Within PW6B95-D3(BJ)//ωB97X-D3(BJ), the gas-phase ligand exchange PtF6 + Al(CH3)2Cl → PtClF5 + Al(CH3)2F (remark: not checked against measurements; strong spin-orbit coupling is left out) is found to have a 298 K reaction enthalpy of -108.0 kJ/mol.

Hf(N(CH3)2)(NH3)Cp adsorbed on Hf/N-terminated HfN(100) was studied in optB88-vdW//rev-vdW-DF2 (remark: the same calculation in rev-vdW-DF2 missed its lab check), where its E_f (vs. Hf(s), CH4(g), NH3(g), H2(g)) equals 4.17 eV.

Al diffusing interstitially in Ni3Si (Pm-3m) was studied in optB86b-vdW on r2SCAN geometries (remark: not checked against measurements; a lower, disordered structure isn't counted), where its migration barrier within the (100) plane equals 0.99 eV, its barrier to long-range 3D migration equals 1.17 eV and its solution energy at the highest saddle point, relative to bulk Al equals 3.63 eV.

Within RPBE, interstitial C in Ni (Fm-3m) (in the lowest form on its migration path) is found to have a local magnetic moment on the solute atom of 0.0 Bohr magnetons and a difference in total spin moment between the defective and perfect supercells, M(defect) − M(perfect) of -3.1 Bohr magnetons.

The band of the bend of OH bonded to Ga and In (the lower in wavenumber of 2 such; one mode per cell) at the reacting site after the step O-H* + O-MoO2Cl* → (O)2MoO2* + HCl (earlier: MoO2Cl2 binds at O-H and loses Cl as HCl) on a-InGaZnO4 terminated by OH at an areal density of 6.9 nm⁻² (1.2 nm² cell) was studied in r2SCAN+rVV10 (remark: such values missed their lab check in r2SCAN+rVV10; one small patch, and a learned potential made the glass; the product may have lower forms), where its harmonic vibrational wavenumber ν̃ equals 737 cm-1 and its ω_harm (D in place of H) equals 543 cm-1.

Within TASK on r2SCAN geometries, Ge:O (Fd-3m, [O] = 3.4×10²⁰ cm⁻³, 0.781% of Ge sites) (periodic array of neutral dopants, at the undoped r2SCAN lattice, site symmetry mm2, no spin-orbit coupling, conduction band edge taken at L) (remark: not checked against measurements; another form is close in energy, and other methods may prefer it; its carriers are neither clearly free nor bound) is found to have an energy separation of the Γ valley from the lowest conduction band minimum in the undoped crystal of -0.077 eV, a change in Γ-valley energy upon doping, measured from the conduction band edge of -0.003 eV, an E_Δ − E_CBM (undoped, valley at k = 0.81 k_X) of 0.439 eV and a Δ(E_valley − E_c), doped minus undoped, for the CB valley at 0.81 of Γ→X of 0.016 eV.

CH3NCHC(CH2)OH* on NiSi(010) (Ni/Si termination, cell with b < a < c) was studied in detailed balance with unit sticking on rev-vdW-DF2 (remark: this method missed its lab check on binding energies), where its log10 of the rate constant for desorption in s⁻¹ at 200 °C equals -9.3, its log10 of the rate constant for desorption in s⁻¹ at 300 °C equals -4.3 and its log10 of the rate constant for desorption in s⁻¹ at 400 °C equals -0.8.

A freestanding 0.49-nm-thick (0001)-oriented thin film of Ta2N (P-3m1) (3 atomic layers, both faces Ta-terminated and cut 1.26 Å above the next N layer, 300 K, current along [11-20]) was studied in r²SCAN (remark: not checked against measurements), where its ballistic conductance divided by width (G_b/W) equals 5.84 G₀/nm, its Sharvin conductance per unit area equals 0.924 ×10¹⁵ S/m², its ballistic conductance per unit area normalised by its bulk value equals 1.31 and its conductivity relative to bulk at the same constant relaxation time equals 1.26.

Within HSE06 on r2SCAN+rVV10 geometries, polar o-HfO2 co-doped on the cation sublattice with Y (6.25%) and Ta (6.25%) ((001) film at -2% biaxial strain, one quasi-random Hf28Y2Ta2O64 cell, uniform polarization reversal through the tetragonal structure) (remark: not checked against measurements) is found to have a polarization switching barrier of 68.0 meV per formula unit.

Within RPBE//rev-vdW-DF2, the reaction Si3H8* → SiH3SiH2* + SiH3* on Si-terminated CoSi2(111) precovered with 3.6 CO per nm² (1.12 nm² cell) is found to have an energy of the activated complex relative to the reactant in the gas phase of 1.65 eV and a transition-state destabilisation relative to the clean surface, both energies referenced to the gas (positive = less stable) of 0.39 eV.

Within r2SCAN ΔSCF on r2SCAN+rVV10 geometries, a C atom (in C5H7O2; bonded to O and 2 C; one of 2 alike) of reacted acetylacetone (enol) (split into C5H7O2 (on Hf) and H (on O)) on bare amorphous HfO2 substrate (coverage 0.84 per nm²) (remark: not checked against measurements; one small patch, and a learned potential made the glass; other products may be lower; less sure, as electrons probably drifted into a level that the hole pulls down) is found to have a carbon 1s core-level binding-energy shift relative to C bonded to O and 2 C in gaseous Hacac, C-O 1.25 Å, C-C 1.43 to 1.50 Å of 0.15 eV and a final-state (screening) part of the C 1s shift (relative to C bonded to O and 2 C in gaseous Hacac, C-O 1.25 Å, C-C 1.43 to 1.50 Å) of -1.49 eV.

Within r²SCAN, β-Ga2O3:Y (C2/m, [Y] = 6.3×10²⁰ cm⁻³, on 1.67% of Ga sites) (periodic array of neutral dopants, site beside 6 O, at the undoped r2SCAN lattice, site symmetry m) (remark: not checked against measurements) is found to have an average distance from Y to its nearest neighbors of 2.216 angstrom, a shortest Y nearest-neighbor distance of 2.139 angstrom, a longest Y nearest-neighbor bond length of 2.299 angstrom, an Y off-center displacement of 0.17 angstrom and an average bond length of the replaced host atom before doping of 1.998 angstrom.

the gas-phase ion-pair formation e⁻ + AlMe2(OPh) → AlMe(OPh)⁺ (rearranged) + CH3⁻ + e⁻ was studied in CCSD(T)//ωB97X-D3(BJ) (remark: not checked against measurements), where its 0 K thermochemical limit for the reaction equals 9.89 eV.

A defect pair of Al incorporated on the Ge sublattice and F incorporated on the O sublattice in α-quartz GeO2 (charge +1, spin 1/2, about C1 symmetry, nucleus: O with 1 Al at 1.69 Å and 1 Ge at 1.73 Å, 2.76 Å from the atom with the most spin) was studied in HSE06 (remark: HSE06, which gave the structure, may spread the hole too far), where its integrated p spin density inside the atomic PAW sphere equals 0.077 electrons.

Si2Cl6* → 2 SiCl3* over Si-terminated TaSi2(10-12) bearing 6.5 CH3 per nm² (1.53 nm² cell) was studied in RPBE//rev-vdW-DF2 (remark: the surface itself rearranges; the barrier may be too low, as DFT didn't follow the whole path; the reactant is unbound in this method, so this means little), where its energy barrier for the surface reaction from the adsorbed initial state equals 2.43 eV.

Al(C2H4NO2)2(H2O)2+ + C2H4NO2- = Al(C2H4NO2)3 + 2 H2O (in aqueous solution) (ligand, in any protonation state: glycinate) was studied in DLPNO-CCSD(T)/CBS//B3LYP-D4 plus ωB97M-V/SMD solvation with no outer waters (remark: the same calculation in ωB97M-V/SMD missed its lab check; the method's mean absolute error on like measurements is 9.5 log units), where its log stability constant (log₁₀ K) at 25 °C equals 15.6.

Within r2SCAN with semicore states, a Ga atom (bonded to 4 O at 1.79 to 2.01 Å) in In-Ga-O in the amorphous phase (In:Ga at. ratio 2:1) (defect-free, quenched sample 3) (remark: such values missed their lab check; a learned potential made the glass) is found to have a gallium-71 quadrupolar coupling C_Q of 31.1 MHz.

A gain peak (mostly the antisymmetric C-H stretch of CH3 bonded to N) in the infrared difference spectrum (after less before, reacting groups only, field normal to the surface, 20 cm-1 line width) of the step Zn-O-H* + Hf(NMe2)4 → Zn-O-Hf(NMe2)3* + HNMe2 (earlier: ZnMe2 binds at O-H and loses Me as CH4, then H2O replaces the grafted group's Me with OH, releasing CH4) on α-cristobalite SiO2(101) surface with 4.9 single silanol groups per nm² (1.6 nm² cell) was studied in r2SCAN+rVV10 (remark: not checked against measurements; the product may have lower forms), where its ΔI_IR gained per cell (equal-height single line) equals 31 km/mol.

Within r2SCAN with HSE06 band edges, Sc incorporated on the Ga sublattice in GaP is found to have a single stable charge state of the dopant of 0.00 e.

Within a mean-field microkinetic model on rev-vdW-DF2 (worse than guessing on published processes), thermal Ir ALD on Ir(211) with [Ir(hfac)(CO)2] as precursor and NH3 as co-reactant (doses: 10 Pa for 2 s then 100 Pa for 10 s, with 5 s purges, hfac: hexafluoroacetylacetonate) (remark: this model missed its lab check; every site acts as a step edge in the model; the precursor already loosens a ligand as it lands; the model has no sink for the precursor's carbon, so any that stays limits growth; no growth of Ir, with solid C favoured; that may be false, as this functional puts deposition too far uphill; not yet steady) is found to have a net Ir atom uptake per ALD cycle at 100 °C of 0.00 atoms/nm².

Within HSE06, interstitial N in bixbyite In2O3 (Ia-3) (net spin 1 μB at charge +4 and 0 μB at charge +3, in a metastable form at charge +3) (remark: the same atoms are lower as another defect; such values missed their lab check) is found to have an effective vibrational quantum ħΩ at charge +4 along the generalized coordinate Q between charge states +4 and +3 of 31 meV, a structural relaxation energy of the q = +3 state from the atomic positions of the q = +4 state of 1.79 eV, a Huang-Rhys parameter for charge state +3, from the relaxed geometry of charge state +4 of 43 and an effective vibrational quantum ħΩ at charge +3 along the generalized coordinate Q between charge states +4 and +3 of 40 meV.

Cl2 adsorbed on GaN(0001), with OH on three in four of the top Ga atoms and H2O on the rest (coverage 0.95 per nm², intact) was studied in HSE06-D3//r2SCAN+rVV10 (remark: not checked against measurements; the slab has an unscreened polarization field; the surface is metastable, as it has a lower form), where its adsorption energy, negative when adsorption is favourable equals -0.35 eV.

Within r2SCAN+rVV10, 4H-SiC(000-1), with one H on each top C atom, after adsorbing 12.2 H per nm² (0.98 nm² cell) (remark: a rebuilt layer, which a real surface needn't reach; on the hexagonally stacked one of this polytype's two terraces) is found to have a mean net atomic charge (Bader) before modification, surface C that gains 1 added H neighbors of -2.42 e, a mean QTAIM (Bader) atomic charge of surface C in the modified surface, 1 added H attached of -1.70 e, a mean C–Si back-bond length before modification, for back bonds that stay intact, surface C bonded to 1 of the added H of 1.877 angstrom and an average backbond length to Si after the modification for surface C bound to 1 of the added H (intact backbonds only) of 1.866 angstrom.

Within CCSD(T)//ωB97X-D3(BJ), the gas-phase dissociative ionization e⁻ + Si(SiMe3)F3 → SiF3⁺ + SiMe3 + 2 e⁻ (remark: not checked against measurements) is found to have a 0 K thermochemical limit for the reaction of 12.84 eV.

Within LAK on r2SCAN+rVV10 geometries, Sb-substituted 2H-MoSe2 (P63/mmc, 2.08% of Se replaced, N_Sb = 6.7×10²⁰ cm⁻³) (bulk layered crystal, periodic array of neutral dopants, at the undoped r2SCAN+rVV10 lattice, no spin-orbit coupling) (remark: not checked against measurements) is found to have an energy of the conduction-band valley at fractional position 0.25 along the K→H line relative to the conduction-band minimum, undoped host of 0.172 eV, a change on doping in the energy of the conduction valley at 0.25 of the way from K to H relative to the band edge of 0.020 eV, an undoped-host depth of the valence-band extremum at K below the valence-band edge of 0.315 eV and a variation with doping of the valence-band valley depth at K below the VB maximum of -0.092 eV.

A Zn atom (bonded to 3 O; to 4 O without the defect; 1.71 Å from the defect) at an O vacancy with one H 4.2 Å away (charge -1; as H on metal; the missing O was bonded to 1 In and 2 Ga; the metals nearest to the vacant site are Zn at 1.7 Å, In at 1.8 Å, In at 2.3 Å, In at 2.4 Å and Ga at 3.5 Å) in amorphous multicomponent oxide with In, Ga and Zn cations in a mole ratio of 4:1:1 was studied in r²SCAN (remark: not checked against measurements; a learned potential made the glass; metals trap two of the electrons, and in HSE06 such forms are almost never as stable as charge +1; without the cell's charged background, about 0.2 eV higher per unit of positive charge; with the core hole its sign may differ), where its Zn 1s XPS binding energy shift (initial-state approximation) referenced to the mean of all Zn sites in the defect-free film equals 0.97 eV and its initial-state Zn 1s core-level binding energy shift relative to the same atom in the defect-free structure equals 0.75 eV.

Within r2SCAN+rVV10, a two-layer HfSSe on HfSe2 heterostructure in the AbC CaB stacking, with S-Hf-Se sequence from the bottom in the top layer (sites lettered from the bottom, anions in capitals, strained to a common lattice) (remark: not checked against measurements) is found to have a ΔE_stack vs. AbC AbC of 77.33 meV per unit cell, an interlayer separation measured between the facing planes of atoms of 3.664 angstrom and an electrostatic potential jump from the vacuum below to the vacuum above of -60.9 mV.

Within r2SCAN+rVV10//rev-vdW-DF2, the elementary step CH3O* + * → CH3* + O* on Rh(100) (remark: not checked against measurements) is found to have a Δ_rE for separately adsorbed species of -0.29 eV.

An In atom (bonded to 4 O; to 5 O without the defect; 2.74 Å from the defect) at an O vacancy (charge +2; the missing O was bonded to 2 In, 1 Ga and 1 Zn; nearest metals Zn at 2.3 Å, In at 2.5 Å, In at 2.7 Å, Ga at 2.9 Å and In at 3.1 Å) in amorphous In-Ga-Zn oxide (In:Ga:Zn = 3:1:1) was studied in r²SCAN (remark: such values missed their lab check, which had only other elements; a learned potential made the glass), where its nuclear quadrupole interaction constant C_Q(¹¹⁵In) equals -319 MHz and its asymmetry parameter of the nuclear quadrupole interaction equals 0.40.

A C atom (in C2H3O2; bonded to 2 O and C) of reacted acetic acid (split into C2H3O2 (on Y) and H (on O)) on hydroxylated bixbyite Y2O3(111), with 3.1 bridging OH per nm² (coverage 0.52 per nm²) was studied in r2SCAN on r2SCAN+rVV10 geometries (remark: other products may be lower), where its ground-state QTAIM charge of C equals 1.67 e.

Within HSE06, an Ar interstitial defect in molybdite (MoO3) (with the pure elements as reservoirs) (remark: a lower state may be missing; not checked against measurements) is found to have a formation energy ΔE_f with the Fermi level at the center of the bandgap of 4.18 eV, a favoured charge state with the Fermi energy at the middle of the band gap of 0.00 e, a formation energy in the +2 charge state with the Fermi level at the valence band maximum of 0.78 eV, a formation energy in the 0 charge state with the Fermi level at the valence band maximum of 4.18 eV and a formation energy in the -1 charge state with the Fermi level at the valence band maximum of 7.34 eV.

Within r2SCAN ΔSCF on r2SCAN+rVV10 geometries, an F atom (bonded to Si of the surface; F-surface Si 1.61 Å) of reacted MoF6 (split into F3Mo (on N) and 3 × F (on Si)) on pristine β-Si3N4(0001) (coverage 0.67 per nm²) (remark: not checked against measurements; the surface is metastable, as it has a lower form; other products may be lower) is found to have a F 1s BE shift (reference: F attached to Mo in MoF6 vapor) of -1.08 eV, a F 1s binding-energy shift excluding final-state relaxation, relative to F bound to Mo in gaseous MoF6 of -0.54 eV and a F 1s core-level shift minus its initial-state part, relative to F bonded to Mo in gas-phase MoF6 of -0.54 eV.